r²SCAN gives a (111)-oriented intermetallic Mg<sub>2</sub>ZrSn surface in P4/mmm (remark: on (111), with the saddle 0.51 eV below the gas) a H<sub>2</sub> dissociation barrier starting from the gas-phase molecule at the r2SCAN level of 0 eV. r²SCAN gives a (001)-oriented intermetallic Mg<sub>2</sub>HfIn<sub>3</sub> surface in P4/mmm (remark: on the Mg side of (001), next to Mg) a H<sub>2</sub> dissociation barrier starting from the gas-phase molecule at the r2SCAN level of 0.381 eV, a kinetic barrier to dissociation of surface-bound H<sub>2</sub> with the r2SCAN meta-GGA of 0.48 eV, an E<sub>TS</sub>(H<sub>2</sub> dissociation, r²SCAN) of 0.38 eV and a r2SCAN dissociative adsorption energy of H<sub>2</sub> (adjacent fragments) of -0.91 eV. r²SCAN gives a (011)-oriented intermetallic NiAuIn surface in Imma (remark: on (011), nearest to Ni) a H<sub>2</sub> dissociation barrier starting from the gas-phase molecule at the r2SCAN level of 0.04 eV. r²SCAN predicts that a (112)-oriented Cu<sub>2</sub>BeGeSe<sub>4</sub> surface in I-42m (remark: on the Se side of (112), next to Se) has a H<sub>2</sub> dissociation barrier starting from the gas-phase molecule at the r2SCAN level of 0.968 eV, a r2SCAN dissociative adsorption energy of H<sub>2</sub> (adjacent fragments) of -0.15 eV and an E<sub>TS</sub>(H<sub>2</sub> dissociation, r²SCAN) of 0.97 eV. r²SCAN predicts that the (0001) surface of KMg3Ga8 in P3m1 (remark: on the first side of (0001), nearest to Ga and Mg) has a H<sub>2</sub> dissociation barrier starting from the gas-phase molecule at the r2SCAN level of 0.569 eV, an E<sub>TS</sub>(H<sub>2</sub> dissociation, r²SCAN) of 0.57 eV and a r2SCAN dissociative adsorption energy of H<sub>2</sub> (adjacent fragments) of -0.03 eV. r²SCAN gives a (100)-oriented ullmannite-type NiSbSe surface (remark: on (100), next to Ni and Se) a H<sub>2</sub> dissociation barrier starting from the gas-phase molecule at the r2SCAN level of 0.719 eV, a r2SCAN dissociative adsorption energy of H<sub>2</sub> (adjacent fragments) of 0.65 eV and an E<sub>TS</sub>(H<sub>2</sub> dissociation, r²SCAN) of 0.72 eV. r²SCAN gives the (010) surface of K3Tl3Bi2 in Cmcm (remark: on (010), next to K and Tl) a H<sub>2</sub> dissociation barrier starting from the gas-phase molecule at the r2SCAN level of 0.964 eV and an E<sub>TS</sub>(H<sub>2</sub> dissociation, r²SCAN) of 0.96 eV. r²SCAN gives the (310) surface plane of titanium tantalum nitride (Ti<sub>4</sub>TaN<sub>4</sub>) in I4/m (remark: on (310), with the saddle 0.22 eV below the gas) a H<sub>2</sub> dissociation barrier starting from the gas-phase molecule at the r2SCAN level of 0 eV. r²SCAN gives the (001) surface of Ba2NbO4 in I4/mmm (remark: on (001), next to Ba and O) a H<sub>2</sub> dissociation barrier starting from the gas-phase molecule at the r2SCAN level of 0.23 eV, a r2SCAN dissociative adsorption energy of H<sub>2</sub> (adjacent fragments) of 0.19 eV and an E<sub>TS</sub>(H<sub>2</sub> dissociation, r²SCAN) of 0.23 eV. r²SCAN gives a (010)-oriented ordered Mg<sub>0.25</sub>Zn<sub>0.75</sub>O surface in Pmn2<sub>1</sub> (remark: on (010), nearest to O and Zn) a H<sub>2</sub> dissociation barrier starting from the gas-phase molecule at the r2SCAN level of 0.042 eV, a kinetic barrier to dissociation of surface-bound H<sub>2</sub> with the r2SCAN meta-GGA of 0.19 eV and an E<sub>TS</sub>(H<sub>2</sub> dissociation, r²SCAN) of 0.04 eV. r²SCAN gives a (101) slab of Cu2HgSnTe2Se2 in C2 (remark: on (101), next to Se and Sn) a H<sub>2</sub> dissociation barrier starting from the gas-phase molecule at the r2SCAN level of 0.955 eV, an E<sub>TS</sub>(H<sub>2</sub> dissociation, r²SCAN) of 0.96 eV and a r2SCAN dissociative adsorption energy of H<sub>2</sub> (adjacent fragments) of 0.12 eV. r²SCAN predicts that a (210)-oriented ordered Mg<sub>0.2</sub>Zn<sub>0.8</sub>Se surface in I-4 (remark: on (210), next to Se and Zn) has a H<sub>2</sub> dissociation barrier starting from the gas-phase molecule at the r2SCAN level of 1.245 eV, a kinetic barrier to dissociation of surface-bound H<sub>2</sub> with the r2SCAN meta-GGA of 1.37 eV, an E<sub>TS</sub>(H<sub>2</sub> dissociation, r²SCAN) of 1.25 eV and a r2SCAN dissociative adsorption energy of H<sub>2</sub> (adjacent fragments) of 1.19 eV. r²SCAN predicts that the (01-12) surface plane of MgHfO<sub>3</sub> (magnesium hafnate) in R-3 (remark: on (01−12), next to Hf and O) has a H<sub>2</sub> dissociation barrier starting from the gas-phase molecule at the r2SCAN level of 0.217 eV, a kinetic barrier to dissociation of surface-bound H<sub>2</sub> with the r2SCAN meta-GGA of 0.43 eV, an E<sub>TS</sub>(H<sub>2</sub> dissociation, r²SCAN) of 0.22 eV and a r2SCAN dissociative adsorption energy of H<sub>2</sub> (adjacent fragments) of -0.08 eV. r²SCAN predicts that a (01-12)-oriented CeCuGeH surface in P-3m1 (remark: on (01−12), nearest to Ge) has a H<sub>2</sub> dissociation barrier starting from the gas-phase molecule at the r2SCAN level of 0.029 eV. r²SCAN predicts that the (010) surface of Cu2HgGeTe3S in Cm (remark: on the HgGeTeS side of (010), next to Hg and S) has a H<sub>2</sub> dissociation barrier starting from the gas-phase molecule at the r2SCAN level of 0.926 eV, an E<sub>TS</sub>(H<sub>2</sub> dissociation, r²SCAN) of 0.93 eV and a r2SCAN dissociative adsorption energy of H<sub>2</sub> (adjacent fragments) of 0.31 eV. r²SCAN gives the (110) surface plane of lanthanum copper oxide (La<sub>2</sub>Cu<sub>2</sub>O<sub>5</sub>) in Pbam (remark: on (110), next to Cu and O) a H<sub>2</sub> dissociation barrier starting from the gas-phase molecule at the r2SCAN level of 0.25 eV, a kinetic barrier to dissociation of surface-bound H<sub>2</sub> with the r2SCAN meta-GGA of 0.37 eV, an E<sub>TS</sub>(H<sub>2</sub> dissociation, r²SCAN) of 0.25 eV and a r2SCAN dissociative adsorption energy of H<sub>2</sub> (adjacent fragments) of -0.46 eV. the study of a molecule's splitting in DFT (r2SCAN, on a path from the gas that only a learned potential relaxed) predicts that a (10-17)-oriented Sc<sub>4</sub>SeS<sub>2</sub> surface in R-3m (remark: on (10−17)) has a H<sub>2</sub> dissociation barrier starting from the gas-phase molecule at the r2SCAN level of 0 eV. r²SCAN gives a (100)-oriented cubic SrVO<sub>3</sub> surface in Pm-3m (remark: on the SrO side of (100), next to O and Sr) a H<sub>2</sub> dissociation barrier starting from the gas-phase molecule at the r2SCAN level of 0.205 eV, a kinetic barrier to dissociation of surface-bound H<sub>2</sub> with the r2SCAN meta-GGA of 0.31 eV, an E<sub>TS</sub>(H<sub>2</sub> dissociation, r²SCAN) of 0.21 eV and a r2SCAN dissociative adsorption energy of H<sub>2</sub> (adjacent fragments) of 0.18 eV. r²SCAN gives the (0001) surface plane of zirconium aluminum sulfide (Zr<sub>4</sub>Al<sub>2</sub>S) in R-3m (remark: on (0001)) a H<sub>2</sub> dissociation barrier starting from the gas-phase molecule at the r2SCAN level of 0 eV. r²SCAN gives the (010) surface of La2CuO4 in Cmce (remark: on (010), with the saddle 0.05 eV below the gas) a H<sub>2</sub> dissociation barrier starting from the gas-phase molecule at the r2SCAN level of 0 eV. r²SCAN gives the (101) surface of CuV2O6 in P-1 (remark: on (101), next to Cu and O) a H<sub>2</sub> dissociation barrier starting from the gas-phase molecule at the r2SCAN level of 0.867 eV and an E<sub>TS</sub>(H<sub>2</sub> dissociation, r²SCAN) of 0.87 eV. r²SCAN gives the (100) surface of Mn11Sn8 in Pnma (remark: on the Mn side of (100), nearest to Mn) a H<sub>2</sub> dissociation barrier starting from the gas-phase molecule at the r2SCAN level of 0.058 eV and an E<sub>TS</sub>(H<sub>2</sub> dissociation, r²SCAN) of 0.06 eV. r²SCAN gives the (100) surface of iridarsenite (IrAs2) in P21/c (remark: on (100), nearest to Ir) a H<sub>2</sub> dissociation barrier starting from the gas-phase molecule at the r2SCAN level of 0.169 eV. the study of a molecule's splitting in DFT (r2SCAN, on a path from the gas that only a learned potential relaxed) predicts that the (110) surface plane of zirconium nitride (Zr<sub>2</sub>N) in P4<sub>2</sub>/mnm (remark: on (110)) has a H<sub>2</sub> dissociation barrier starting from the gas-phase molecule at the r2SCAN level of 0 eV. r²SCAN predicts that the (10-10) surface of Au2ZnGa2 in P63/mmc (remark: on (10−10), next to Au and Ga) has a H<sub>2</sub> dissociation barrier starting from the gas-phase molecule at the r2SCAN level of 0.912 eV and an E<sub>TS</sub>(H<sub>2</sub> dissociation, r²SCAN) of 0.91 eV. r²SCAN predicts that the (121) surface of Ag4Ge in I4/m (remark: on (121), next to Ag) has a H<sub>2</sub> dissociation barrier starting from the gas-phase molecule at the r2SCAN level of 1.032 eV, a r2SCAN dissociative adsorption energy of H<sub>2</sub> (adjacent fragments) of 0.14 eV and an E<sub>TS</sub>(H<sub>2</sub> dissociation, r²SCAN) of 1.03 eV. r²SCAN predicts that the (0001) surface plane of magnesium iron aluminum silicide (Mg<sub>3</sub>FeAl<sub>9</sub>Si<sub>5</sub>) in P-62m (remark: on the Mg3Si side of (0001), next to Mg and Si) has a H<sub>2</sub> dissociation barrier starting from the gas-phase molecule at the r2SCAN level of 0.599 eV and an E<sub>TS</sub>(H<sub>2</sub> dissociation, r²SCAN) of 0.60 eV. r²SCAN gives the (11-20) surface of CdIn4Sb4S in R3m (remark: on (11−20), next to Cd and S) a H<sub>2</sub> dissociation barrier starting from the gas-phase molecule at the r2SCAN level of 0.985 eV, a r2SCAN dissociative adsorption energy of H<sub>2</sub> (adjacent fragments) of 0.95 eV and an E<sub>TS</sub>(H<sub>2</sub> dissociation, r²SCAN) of 0.98 eV. r²SCAN predicts that a (0001) slab of Mg2PbN in P6_3/mmc, #194 (remark: on the Mg side of (0001), nearest to Mg) has a H<sub>2</sub> dissociation barrier starting from the gas-phase molecule at the r2SCAN level of 0.869 eV, a r2SCAN dissociative adsorption energy of H<sub>2</sub> (adjacent fragments) of -1.02 eV and an E<sub>TS</sub>(H<sub>2</sub> dissociation, r²SCAN) of 0.87 eV. r²SCAN predicts that a (001) slab of DyCu2Ge2 in I4/mmm, #139 (remark: on (001), next to Dy and Ge) has a H<sub>2</sub> dissociation barrier starting from the gas-phase molecule at the r2SCAN level of 0.09 eV, a kinetic barrier to dissociation of surface-bound H<sub>2</sub> with the r2SCAN meta-GGA of 0.33 eV, an E<sub>TS</sub>(H<sub>2</sub> dissociation, r²SCAN) of 0.09 eV and a r2SCAN dissociative adsorption energy of H<sub>2</sub> (adjacent fragments) of -0.19 eV. r²SCAN gives the (111) surface plane of gadolinium copper oxide (GdCu<sub>2</sub>O<sub>4</sub>) in C2/c (remark: on (111), with the saddle 0.29 eV below the gas) a H<sub>2</sub> dissociation barrier starting from the gas-phase molecule at the r2SCAN level of 0 eV. r²SCAN gives a (112)-oriented intermetallic Mg<sub>3</sub>CuGa<sub>3</sub> surface in Imm2 (remark: on the MgCuGa side of (112), next to Cu) a H<sub>2</sub> dissociation barrier starting from the gas-phase molecule at the r2SCAN level of 0.532 eV and an E<sub>TS</sub>(H<sub>2</sub> dissociation, r²SCAN) of 0.53 eV.